First-principles data

| Formula | Symmetry | System | Functional | Remark | E_f [eV] |
|---|---|---|---|---|---|
| Sc5Si2Sb | Fmmm | neutral Si-on-Sb antisite, 32-atom cell, from the pure elements | PBEsol | - | 0.56 |
| ZnAgZr4 | P4/mmm | neutral zinc-on-zirconium antisite defect (13-fold site), 24-atom supercell, elemental reference states | SevenNet-l3i5 (machine-learned potential) | - | 0.52 |
| Ni5TiAs | P4/mmm | neutral arsenic-on-nickel antisite defect (10-fold site), 28-atom supercell, elemental reference states | HSE06 | doubtful: it includes the strain energy of another functional's geometry | 1.52 |
| Ga3NPAs | P3m1 | neutral Ga vacancy (site 4 of 6), 36-atom cell, from the pure elements | optPBE-vdW | doubtful: it includes the strain energy of another functional's geometry | 2.44 |